Calculated properties

According to DFT-r2SCAN, BaGd2ZnO5 (Pnma) has a 5p orbital population per Ba atom (occupied states) of 5.9, a band center ε_5p − E_VBM of occupied Ba states of -11.50 eV, a 5d orbital population per Gd atom (occupied states) of 1.3, a band center ε_5d − E_VBM of occupied Gd states of -2.78 eV, a 4f orbital population per Gd atom (occupied states) of 7.1 and a band center ε_4f − E_VBM of occupied Gd states of -2.56 eV. At the DFT-r2SCAN level, Cr3Ir5 (Amm2) shows a 3d orbital population per Cr atom (occupied states) of 5.0, a centroid of the occupied Cr 3d PDOS (E_F = 0) of -2.24 eV, a 5d orbital population per Ir atom (occupied states) of 7.9 and a centroid of the occupied Ir 5d PDOS (E_F = 0) of -3.69 eV.